Simulation summary

Crystal & Case & Functional & d(Al-O) of the new bond, product [Å] & d(H-O) of the new bond, product [Å] \\
\hline
hydroxylated hexagonal La2O3(0001), with 10.0 OH per nm² & reaction O-AlMe(OiPr)* + H2O → O-Al(OH)(OiPr)* + CH4 (co-reactant's ligand exchange; following O-H* + AlMe2(OiPr) → O-AlMe(OiPr)* + CH4; the grafted Al is bonded to one O and one OH of the surface), 1.20 nm² cell & r2SCAN+rVV10 & 1.74 & 0.97 \\